DFT results

FeCo3Ni12 (Amm2) was studied in hybrid DFT (HSE06) (remark: doubtful: it includes the strain energy of another functional's geometry), where its energy of mixing ΔE_mix (reference states: CoNi3 and FeNi3, both in space group I4/mmm) equals -3.692 meV atom⁻¹.